Computed values

Task: estimate the r²SCAN result for Pd7ZnP2Te2 (No. 139).
Answer: Fermi-level DOS projected onto Pd 4d orbitals (per eV per Pd atom) 0.22, Fermi-level DOS projected onto Zn 3d orbitals (per eV per Zn atom) 0.011, Fermi-level DOS projected onto P 3p orbitals (per eV per P atom) 0.48, Fermi-level DOS projected onto Te 5s orbitals (per eV per Te atom) 0.029 and Fermi-level DOS projected onto Te 5p orbitals (per eV per Te atom) 0.58

Task: estimate the HSE result for oP32-germanium.
Answer: calculated band gap Eg 0.85 eV

Task: estimate the r²SCAN result for Mn2FeAlC (No. 123).
Answer: Vzz(Al) -0.44 ×10²¹ V/m², EFG asymmetry (Al) 0.02, unsigned quadrupole coupling constant (QCC) of Al 1.56 MHz, highest-frequency Al NQR line 0.469 MHz, Vzz(C) 0.61 ×10²¹ V/m² and EFG asymmetry (C) 0.85

Q: What does r²SCAN give for Rh3Be5 (Cmmm)?
A: The cell volume per atom is 10.0 Å^3/atom.

Q: What does r²SCAN give for La3YbCu2O8 (No. 99)?
A: The NN Cu–O separation is 1.97 Å, the NN Yb–O separation is 2.26 Å and the NN La–O separation is 2.36 Å.

Q: What does r²SCAN give for MnRhPdPt (Pmmm)?
A: The average Bader volume of Mn is 10.0 Å^3, the average Bader volume of Rh is 15.3 Å^3, the average Bader volume of Pd is 14.9 Å^3 and the average Bader volume of Pt is 17.7 Å^3.

Task: estimate the r²SCAN+rVV10 result for La6SbAs3P2 (C2/m).
Answer: density of states at the Fermi energy 0.039 per eV per atom

Q: What does HSE give for Zn2NiPoO6 (No. 15)?
A: The size of the largest magnetic moment inside any nickel atomic sphere is 1.70 μB and the size of the largest magnetic moment inside any oxygen atomic sphere is 0.10 μB.

Q: What does r²SCAN+U shifted to the HSE06 gap give for ZnMn2F6 (Pnnm)?
A: The long-wavelength refractive index is 1.48, the ε∞ is 2.19, the refractive index at 589 nm is 1.49, the static electronic birefringence is 0.029, the refractive-index anisotropy at 589 nm is 0.030 and the V-number is 70.

Q: What does r²SCAN give for Ag3IrO4 (P4122)?
A: The average Bader charge of Ag is 0.63 e, the average Bader charge of Ir is 1.98 e and the average Bader charge of O is -0.96 e.

Q: What does r²SCAN+U give for Co3Sb4O6F6 (No. 146)?
A: The magnetic moment per atom is 0.00 Bohr magnetons per atom.

Task: estimate the r²SCAN result for Ba2Mg6Ga3 (P-62m).
Answer: density of states at the Fermi energy 0.66 per eV per atom

Q: What does r²SCAN give for MgTi4Ni5 (No. 123)?
A: The K0 is 139 GPa.

Task: estimate the r²SCAN result for Y4AgAu2 (No. 166).
Answer: hyperbolic spectral bandwidth Δ(ħω) 0.00 eV and average interband ε₂ between 800 and 2500 nm 38

Q: What does r²SCAN+rVV10 give for C10H10Br2Cl4N2O2U (No. 12)?
A: The energy spacing of the two uppermost valence bands is 0.06 eV.

Task: estimate the r²SCAN result for CaYIn (P3m1).
Answer: enthalpy of formation -0.48 eV per atom

Task: estimate the r²SCAN result for PdCuGa2 (No. 123).
Answer: volume-normalized absorption cross section of a small nanosphere in water (400–700 nm) 18 μm²/μm³ and volume-normalized absorption cross section of a small nanosphere in water (700–1350 nm) 3.3 μm²/μm³

Q: What does GW (G₀W₀@r²SCAN) give for SnGeO4 (No. 109)?
A: The calculated band gap Eg is 3.58 eV.

Task: estimate the r²SCAN result for TiPd2Zn (No. 139).
Answer: average Bader charge of Ti 1.49 e, average Bader charge of Pd -0.81 e and average Bader charge of Zn 0.13 e

Q: What does r²SCAN give for MgAuGa5 (P4/mmm)?
A: The interband contribution to ε2 at 0.5 eV is 164, the interband contribution to ε2 at 0.75 eV is 106, the interband contribution to ε2 at 1 eV is 56, the interband contribution to ε2 at 1.25 eV is 37, the interband contribution to ε2 at 1.5 eV is 27 and the interband contribution to ε2 at 2 eV is 27.

Q: What does r²SCAN+U give for CuMg14MnO16 (No. 123)?
A: The NN Mg–O separation is 2.06 Å, the NN Cu–O separation is 2.09 Å and the NN Mn–O separation is 2.09 Å.

Task: estimate the r²SCAN result for V5W2Mo5 (C2/m).
Answer: elastic constant C46 1.1 GPa

Task: estimate the r²SCAN result for Zr3Cu4Si4 (No. 71).
Answer: density of states at the Fermi energy 0.30 per eV per atom

Q: What does r²SCAN+rVV10 give for C7H8ClN3O4 (No. 9)?
A: The minimum C–C interatomic distance is 1.37 Å and the NN C–Cl separation is 1.78 Å.

Q: What does r²SCAN give for BaPtCm2O5 (No. 127)?
A: The NN Pt–O separation is 2.01 Å, the closest curium–oxygen separation is 2.29 Å and the NN Ba–O separation is 2.97 Å.

Task: estimate the r²SCAN+rVV10 result for C10H6N2O4 (No. 15).
Answer: electron density-of-states effective mass 8.7 m₀, conduction-band effective DOS at room temperature 6.5e+20 per cm³, gap to the next-higher conduction band 0.05 eV, effective mass of a hole (m*h) 14 m₀, mh* (DOS) 12 m₀ and effective DOS Nv (T = 300 K) 1e+21 per cm³

Task: estimate the r²SCAN+rVV10 result for TiNb2Se2S4 (No. 160).
Answer: K0 48 GPa

Task: estimate the r²SCAN result for PuFeAl (No. 12).
Answer: calculated band gap Eg 0.00 eV

Q: What does r²SCAN give for SrCoGa4 (No. 51)?
A: The density of states at the Fermi energy is 0.33 per eV per atom.

Q: What does r²SCAN+rVV10 give for CaIrCl6 (No. 12)?
A: The energy above the convex hull is 62 meV atom⁻¹, the energy of cohesion is 3.61 eV per atom, the density ρ is 3.29 g cm⁻³, the formation enthalpy with spin-orbit coupling is -1.420 eV per atom and the E_coh (SOC) is 3.51 eV per atom.

Q: What does r²SCAN+rVV10 give for C14H14CdN2O5S2 (No. 15)?
A: The rigidity modulus is 7.2 GPa, the Young's modulus is 19.3 GPa, the Poisson ratio (ν) is 0.33, the density ρ is 1.96 g cm⁻³, the bulk modulus is 17.7 GPa and the AU is 3.7.

Task: estimate the r²SCAN+U result for MnGaMoO6 (No. 102).
Answer: 4d-projected electron count per Mo site in the occupied bands 3.4, barycentre of the filled part of the Mo 4d band referenced to the valence band edge Ev -4.49 eV, 2p-projected electron count per O site in the occupied bands 4.9 and barycentre of the filled part of the O 2p band referenced to the valence band edge Ev -3.71 eV